We ran LDA on a sheet of BiSbSeTe2 (remark: doubtful) and found that its electron affinity is 4.64 eV. When the point defect S_i^0 in CdHgS2 (P3m1) (36-atom supercell, referenced to the pure elements) is calculated with PBEsol, the E_form is 1.23 eV. When a (100)-oriented surface of LaZnSbO (P4/nmm) (film thickness 8.4 Å) is calculated with PBEsol, the ionisation energy is 3.00 eV. When the point defect Vac_Cd^0 in KCdCl3 (Pm-3m) (cell size N_atoms = 40) is calculated with PBE, the computed maximum gap around the Fermi energy is 2.379 eV and the computed HOMO-LUMO energy gap ΔEHL is 0.000 eV. We ran SevenNet-l3i5 (machine-learned potential) on a (100)-oriented surface of SnCd2F6 (I4/mmm) (film thickness 5.9 Å) and found that its specific surface energy is 0.37 J m⁻². We ran PBEsol on Pb3Sn2Se2Te3 (Imm2) and found that its cell parameter a is 4.408 Å, its lattice constant b is 6.272 Å, its c is 22.10 Å, its mass per unit volume is 7.609 g/cc, its average nearest-neighbor distance ⟨dNN⟩ is 3.067 Å and its shortest interatomic distance is 2.966 Å. When a (11-20)-oriented surface of Ti4SiPd (P-6m2) (film thickness 6.7 Å) is calculated with PBE, the average nearest-neighbor distance ⟨dNN⟩ is 2.560 Å, the distance between the top and bottom atomic planes of the slab is 4.645 Å and the shortest interatomic distance is 2.516 Å. We ran PBEsol on the (010) surface of α-CsSO2F (Pnma) (12.6 Å film) and found that its specific surface energy is 0.16 J m⁻².